| Formula | System | Method | Remark | Forward energy barrier [eV] | Reverse activation energy [eV] | Energy difference between final and initial states, E<sub>f</sub> − E<sub>i</sub> [eV] |
|---|---|---|---|---|---|---|
| SiO<sub>2</sub> layer on Si(001) | Si dangling bond (backed by three Si, a model of the Pb1 centre) near the interface, 0.6 Å into the Si from interface 2, total charge 0, reaction: Si-H + HCl → Si-Cl + H2 | HSE06 | one path at one site in one model; not checked against measurements | 1.08 | 1.69 | -0.61 |
| regular near-interface C-C bond in SiO<sub>2</sub>/polar-face 4H-SiC (model 4) | 1.1 Å into the 4H-SiC from interface 1, the Si face, (0001), of 4H-SiC against SiO2, total charge 0, reaction: C-C + H2 → C-H + H-C | RPBE | one path at one site in one model; not checked against measurements | 3.33 | 3.36 | -0.04 |